Simulation summary

| Formula | System | Theory | Remark | Quadrupole coupling C_Q of ¹¹⁵In [MHz] |
|---|---|---|---|---|
| InGaZnO4 with an amorphous structure | In atom (bonded to 6 O at 2.14 to 2.32 Å), defect-free, quenched sample 2 | r2SCAN with semicore states | such values missed their lab check, which had only other elements; a learned potential made the glass | -94 |